DFT results

PBEsol ΔSCF on r²SCAN+rVV10 geometries run on non-crystalline Al2O3 carrying 7.2 OH per nm² of surface, Al atom (bonded to O and 2 C, and to O of the surface) of intact adsorbed AlMe2(OiPr), surface concentration Γ = 0.90 nm⁻² (remark: its lab check passed, but had no case like this; one small patch, and a learned potential made the glass; the surface is metastable, as it has a lower form; its calibration, in a metal, may not carry over; a bond of the surface opens) finished: Al 2p3/2 core-level binding energy (CLBE, from the surface's pre-adsorption vacuum level, aligned to one measured peak) = 78.44 eV
HSE06 ΔSCF on r²SCAN+rVV10 geometries run on bare AlN(10-10) surface, surface Al atom (bonded to 3 N, and to C of the adsorbate; 0.1 Å below the adsorbate-free surface's top heavy atom) beside intact adsorbed MgCp2, surface concentration Γ = 1.08 nm⁻² (remark: its lab check passed, but had no case like this; partly dissociated, with a bond stretched by over 18%; its calibration, in a metal, may not carry over) finished: Al 2p3/2 core-level binding energy (CLBE, from the surface's pre-adsorption vacuum level, aligned to one measured peak) = 78.28 eV
PBEsol ΔSCF on r²SCAN+rVV10 geometries run on bare NiAl(110) surface, surface Al atom (bonded to 6 Ni and 3 Al, and to F of the adsorbate; 0.1 Å above the adsorbate-free surface's top heavy atom) beside reacted ClF3 (split into Cl (on Al and Ni) and 3 × F (on Al)), surface concentration Γ = 1.08 nm⁻² (remark: its lab check passed, but had no case like this; its calibration, in a metal, may not carry over; other products may be lower) finished: BE(Al 2p3/2) relative to the Fermi edge with single-line experimental calibration = 72.91 eV
r²SCAN ΔSCF on r²SCAN+rVV10 geometries run on bare RuAl(110) surface, surface Al atom (bonded to 6 Ru and 3 Al, and to Ru of the adsorbate; 0.1 Å above the adsorbate-free surface's top heavy atom) beside intact adsorbed Ru(EtCp)2, surface concentration Γ = 1.00 nm⁻² (remark: its lab check passed, but had no case like this; partly dissociated, with a bond stretched by over 18%; its calibration, in a metal, may not carry over; at best metastable, as a reacted form is lower) finished: BE(Al 2p3/2) relative to the Fermi edge with single-line experimental calibration = 71.88 eV
PBEsol ΔSCF on r²SCAN+rVV10 geometries run on bare Al(111) surface, surface Al atom (bonded to 6 Al, and to F of the adsorbate; 0.4 Å above the adsorbate-free surface's top heavy atom) beside adsorbed atomic F, surface concentration Γ = 0.91 nm⁻² (remark: its lab check passed, but had no case like this) finished: BE(Al 2p3/2) relative to the Fermi edge with single-line experimental calibration = 72.94 eV, Al 2p3/2 binding energy shift relative to the substrate peak = 0.30 eV
HSE06 ΔSCF on r²SCAN+rVV10 geometries run on non-crystalline SiO2 carrying 4.1 OH per nm² of surface, Al atom (bonded to 2 C and Cl, and to O of the surface) of intact adsorbed AlMe2Cl, surface concentration Γ = 0.69 nm⁻² (remark: its lab check passed, but had no case like this; one small patch, and a learned potential made the glass; the surface is metastable, as it has a lower form; its calibration, in a metal, may not carry over) finished: Al 2p3/2 core-level binding energy (CLBE, from the surface's pre-adsorption vacuum level, aligned to one measured peak) = 78.81 eV